According to DFT (r2SCAN), FeKLa$_{2}$O$_{6}$ in R-3, rhombohedral has a formation energy from the elements of -2.54 eV/atom.